With DFT-LDA, we obtain for the (100) surface of NbRhNi (Amm2) (13.5 Å film) a work function of 4.79 eV.
Calculations on the (001) surface plane of Pt₈PdAl₂ (C2/m) (5.9 Å thick film) with r2SCAN+SOC yield a work function of 4.99 eV.
With GGA-PBEsol, we obtain for a (111) film of AuGa2 (about 10 Å thick) (remark: doubtful) a work function of 4.29 eV.
With r²SCAN, we obtain for the (100) surface plane of SrPdRuGe₂ (I-4m2) (6.3 Å thick film) a work function of 3.80 eV.
With HSE, we obtain for a (100)-cut slab of PtTe₅ (t ≈ 10 Å, outermost Te atoms replaced with Se) a work function of 5.54 eV.
Calculations on the (111) surface of Y6Al2C (Fm-3m) (5.5 Å film) with HISS yield a work function of 3.75 eV.
Calculations on the (100) surface of Ag8In3 (C2/m) (13.5 Å film) with r2SCAN+D3(BJ)-ATM+SOC yield a work function of 4.12 eV.
Calculations on a (110)-cut slab of WIr (approximately 8 Å thick, {100} in cubic notation, with platinum replacing the outermost iridium) with HSE yield a work function of 4.75 eV.